DFT results

InMe3 adsorbed on bare C54-TiSi2(001) (associative (non-dissociative) adsorption at 0.64 nm⁻²) was studied in r²SCAN+rVV10 (remark: the thin slab distorts; the surface is metastable, as it has a lower form; at best metastable, as a reacted form is lower in r2SCAN+rVV10), where its shortest adsorbate–surface In–Si distance equals 2.84 Å, its shortest adsorbate–surface C–Ti distance equals 2.29 Å, its shortest adsorbate–surface H–Ti distance equals 2.14 Å, its maximum adsorption-induced In–C bond length change equals 0.235 Å and its maximum adsorption-induced C–H bond length change equals 0.022 Å. Within r²SCAN+rVV10, InCl3 on clean Si(100)-p(2×2) with buckled dimers (associative (non-dissociative) adsorption at 0.85 nm⁻²) (remark: partly dissociated, with a bond stretched by over 18%; at best metastable, as a reacted form is lower in r2SCAN+rVV10) is found to have a shortest adsorbate–surface In–Si distance of 2.79 Å, a shortest adsorbate–surface Cl–Si distance of 2.14 Å and a maximum adsorption-induced In–Cl bond length change of 0.597 Å.